DFT results

Formula & Symmetry & Case & Method & Remark & Result \\
\hline
Ni5Co7 & Pmm2 & +2% strain applied along the [001] axis & EAM (force field) & - & energy relative to the unstrained structure 1.506 meV per atom; stress along the uniaxial loading direction (positive for tension) 2.202 GPa \\
CsUTiTe5 & Pmma & +2.4% biaxial strain in the (001) plane, other dimensions held & DFT-r2SCAN & doubtful & energy relative to the unstrained structure 6.344 meV per atom \\
ZnCdTe2 & Pna21 & -3.6% strain applied along the [001] axis & bond-order (force field) & - & energy relative to the unstrained structure 8.511 meV per atom; stress along the uniaxial loading direction (positive for tension) -2.440 GPa \\
BaGe2As2 & P42mc & +4.5% shear strain between [001] and [100] & DFT-r2SCAN & - & energy relative to the unstrained structure 5.363 meV per atom; shearing stress (τ) 1.411 GPa \\